Calculated properties

At the r2SCAN on r2SCAN+rVV10 geometries level, a surface Hf atom (bonded to 4 O, and to 2 F of the adsorbate; 0.9 Å below the adsorbate-free surface's top heavy atom) beside reacted NF3 (split into N (on O) and 3 × F (on Hf)) on bare monoclinic HfO2(001) (coverage 0.95 per nm²) (remark: the surface is metastable, as it has a lower form; other products may be lower) shows a ground-state partial charge on Hf from Bader analysis of 2.65 e and a final-state Bader charge of Hf, including the core-hole charge of 2.82 e.